First-principles data

rhombohedral VCl3 (vanadium trichloride) (R-3, rhombohedral) was studied in rVV10 (remark: not the ground state), where its unit cell dimension a equals 6.014 angstrom, its length of lattice vector c equals 17.16 angstrom, its density equals 2.916 g/cm^3, its mean distance to the closest neighbouring atom equals 2.393 angstrom, its minimum first-shell distance around Cl equals 2.393 angstrom and its longest Cl–neighbour distance in the first coordination sphere equals 2.396 angstrom. In the lab, it shows a = 6.02, c = 17.38 Å (DO5) and a density of 2.87 g/cm³ (X-ray density).

InBi (P4/nmm) was studied in rSCAN, where its DOS within ~0.4 eV of E_F equals 0.284 states/eV per atom.

rhombohedral ordered Sc0.75In0.25N (R-3m, rhombohedral) was studied in PBEsol, where its computed E_gap equals 0.58 eV.

rhombohedral ordered Cd0.5Zn0.5S (R-3m, rhombohedral) was studied in LDA, where its V/N equals 17.3 Å³/atom.

Within PBEsol, orthorhombic TlSbZr2O6 (Amm2, orthorhombic) is found to have a computed E_gap of 2.64 eV.

Within PBEsol, a sheet of magnesium iron oxide (Mg2FeO6) is found to have a mean distance to the closest neighbouring atom of 1.882 angstrom, a thickness t measured between outermost atomic centres of 1.875 angstrom, a unit cell dimension a of 5.238 angstrom and a Mg-site bond length averaged over the 6 nearest neighbours of 2.064 angstrom.

AlBiFe2O6 (R3) (+3% uniaxial strain along [0001]) was studied in PBEsol, where its hole effective mass m_h* harmonically averaged over directions equals 1.751 m_e, its largest local spin magnetic moment μ_spin equals 3.653 μB, its elastic strain energy equals 4.184 meV atom⁻¹ and its uniaxial tensile stress (negative in compression) equals 4.282 GPa.

Within PBE, rhombohedral indium gallium oxide (InGaO3) (R-3, rhombohedral) (-1.2% biaxial strain in the (0001) plane) is found to have a hole effective mass m_h* harmonically averaged over directions of 1.530 m_e.